Simulation summary

Ag₂PNS₄ (Cm, No. 8), under biaxial strain of +1.6% in the (001) plane / PBE+D3(BJ) / longest distance from N to its first shell of neighbours 1.645 Å / strain normal to the (001) plane -2.028 %
Ti4V3N7 (C2/m), +1% uniaxial strain along [100] / r2SCAN / longest distance from N to its first shell of neighbours 2.189 Å / mean transverse strain -0.271 %
YInGaN₃ (C2/m, No. 12), at 12 GPa / PBEsol / longest distance from N to its first shell of neighbours 2.440 Å / change in volume -5.874 %
Ti₂NbVN₄ (Pmmm, No. 47), under biaxial strain of -2% in the (001) plane / r2SCAN / longest distance from N to its first shell of neighbours 2.180 Å / strain normal to the (001) plane 1.621 %
Ti₂CN (Pmmn, No. 59), -0.8% strain applied along the [010] axis / r2SCAN / longest distance from N to its first shell of neighbours 2.169 Å / mean transverse strain 0.152 %
ordered Ge₁.₅Si₁.₅N₄ (Pm, No. 6), under biaxial strain of +1% in the (010) plane / PBEsol / longest distance from N to its first shell of neighbours 1.882 Å / strain normal to the (010) plane -0.408 %
GeSi₂N₄ (Cc, No. 9), -3% strain applied along the [001] axis / PBEsol / longest distance from N to its first shell of neighbours 1.848 Å / mean transverse strain 0.581 %
Ti₂V₂CN (C2/m, No. 12), under biaxial strain of +1% in the (001) plane / r2SCAN / longest distance from N to its first shell of neighbours 2.079 Å / strain normal to the (001) plane -0.595 %